With DFT (PBEsol), we obtain for Nb diffusion along the symmetric tilt grain boundary of hcp Ru with boundary plane (10-12) and tilt axis [1-210] (remark: the same calculation in r2SCAN missed its lab check) an energy of Nb in the substitutional position above its ground-state configuration there of 0.00 eV and an energy difference between the substitutional Nb–vacancy pair on Ru sites and the most stable state of Nb there of 1.61 eV.